Simulation summary

compound, symmetry, case, theory, remark, result
Pt2TiS2Se4, -, ultrathin sheet, DFT (PBEsol), doubtful, valence band maximum below the vacuum level 5.46 eV
Zn3MgSi4N8, No. 166, -, SevenNet-l3i5 (machine-learned potential), -, elastic modulus C44 27.31 GPa; highest zone-center phonon frequency of the computed cell 762.6 cm-1; mixing energy relative to ZnSiN2 and MgSiN2 in the R-3m structure -9.805 meV atom⁻¹; polycrystalline Poisson's ratio ν (Hill average) 0.355